(110) GaCoRuMn surface (F-43m, no. 216), 4.1 Å slab by HISS (remark: doubtful: it includes the strain energy of another functional's geometry) -> surface energy 1.09 J/m^2
(001) Fe2Mn5 surface (C2/c, no. 15), 9.4 Å slab by MEAM (force field) -> surface energy 1.83 J/m^2
KLi2AsBr6 (R-3), (11-20) surface, 13.4 Å film by PBEsol -> surface energy 0.17 J/m^2
(10-11) Ni6Nb2Ta5 surface (R-3m, no. 166), 4.2 Å slab by PBEsol -> surface energy 2.94 J/m^2
(100) NaRbSe surface (P4/nmm, no. 129), 7.2 Å slab by HSEsol (remark: doubtful: it includes the strain energy of another functional's geometry) -> surface energy 0.38 J/m^2
MgCd4Se5 (Cm), (010) surface, 6.4 Å film by vdW-DF-cx (remark: doubtful: it includes the strain energy of another functional's geometry) -> surface energy 0.52 J/m^2
(110) PdNbZr2 surface (P4/mmm, no. 123), 9.5 Å slab by PBEsol -> surface energy 1.98 J/m^2
(11-20) Hf2CSi surface (P63/mmc, no. 194), 8.1 Å slab by PBEsol -> surface energy 2.46 J/m^2